First-principles data

Task: estimate the HSE06@PBE result for YGe2InTe5 (P3m1, #156) (-1% biaxial strain in the (0001) plane).
Answer: calculated smallest direct gap 1.141 eV

Task: estimate the optB88-vdW result for high-temperature clinoenstatite (MgSiO3) (C2/c, #15).
Answer: calculated smallest direct gap 4.701 eV
Experimentally, MgSiO3 (enstatite, Pbca) has a band gap of 8.8 eV (300 K, normal-incidence specular reflectance).

Q: What does PBE give for Cd2SiO4 (I4/mmm)?
A: The calculated smallest direct gap is 1.691 eV.

Task: estimate the PBE result for K5AgTe3 (P-62m) (at 0.5 GPa).
Answer: calculated smallest direct gap 1.222 eV

Task: estimate the LDA result for SnSi11 (R3) (+4.5% biaxial strain in the (0001) plane) (remark: doubtful: the gap is so narrow that the bands may be crossed or inverted).
Answer: calculated smallest direct gap 0.110 eV

Task: estimate the HSE06@PBE result for PbSnCs2Cl3Br3 (Pm, #6) (at 4.5 GPa).
Answer: calculated smallest direct gap 1.727 eV

Q: What does r2SCAN give for NaH (Fm-3m) (+2% biaxial strain in the (001) plane, other dimensions held)?
A: The calculated smallest direct gap is 5.175 eV.

Task: estimate the WC result for a sheet of WS2 (-0.8% biaxial strain in its plane).
Answer: calculated smallest direct gap 2.071 eV